Sr5Sb3O12 in P-1, no. 2 / DFT-PBE / volume per atom 14.8 Å3/atom
MgCo3O4 in P2/m, no. 10, -3.6% [010] uniaxial strain, lateral dimensions fixed / rigid-ion Morse (force field) (remark: doubtful) / energy relative to the unstrained structure 12.40 meV/atom / uniaxial stress σ (positive in tension) -12.08 GPa
TiMoN in Imma, no. 74 / SevenNet-l3i5 (machine-learned potential) / total energy with respect to the I-4m2-ordered phase -12.61 meV/atom
NbVN2 in Imm2 / PET-OMat-S (machine-learned potential) / formation energy per atom -1.14 eV atom⁻¹
TiMoCu2 in P4mm, no. 99 / EAM (force field) (remark: doubtful: it relaxed to a cell whose proportions differ from the given one's by over 8%) / elastic stiffness coefficient c44 80.80 GPa / VRH Poisson's ratio 0.304 / polycrystalline longitudinal sound velocity 5.134 km/s / polycrystalline shear wave velocity 2.725 km/s / Debye temperature from elastic constants 370.8 K
In2Al2Sb3As in R3m, on the lattice of Ga2Al2Sb3As / TPSS (remark: doubtful: the gap is so narrow that the bands may be crossed or inverted) / theoretical E_g (direct) 0.076 eV
magnesium germanium nitride (MgGeN2) in P3m1, no. 156 / MACE-MPA-0 (machine-learned potential) (remark: without LO-TO splitting) / top zone-centre optical mode 786 cm⁻¹
HfAu2 in I4/mmm, no. 139 / PET-OMat-S (machine-learned potential) / volume per atom 18.7 Å3/atom
Na3V5O14 in P31m, no. 157 / PBE+U / magnetic moment per atom 0.00 μB/atom
HfSiO4 in I41md / PBE0@PBE / theoretical bandgap energy 6.04 eV; vs experiment: HfSiO4 (amorphous): band gap = 6.0 eV
Pb3AsPO8 in R3m, at 8 GPa / DFT (LDA) / cell length a 5.341 angstrom / cell length c 19.75 angstrom / D_calc 8.736 g/cm3 / average distance from each atom to its closest neighbor 1.796 angstrom / shortest O nearest-neighbour distance 1.534 angstrom / first-shell O bond distance (max.) 1.690 angstrom
germanium (Ge) in Ia-3, no. 206 / DFT-PBE / DOS near E_F (about ±0.2 eV) 0.197 states/eV per atom / modulus of rigidity (Hill average) 37.37 GPa / polycrystalline Young's modulus (Hill) 92.34 GPa / relative energy ΔE vs. the lonsdaleite-type polymorph 119.3 meV/atom / VRH Poisson's ratio 0.235 / Vickers hardness (empirical model) 5.643 GPa; vs experiment: Ge (Fd-3m): shear modulus = 53 GPa, Young's modulus = 131.1 GPa (298 K), Poisson's ratio = 0.28, microindentation hardness = 800 kgf/mm² (single crystal)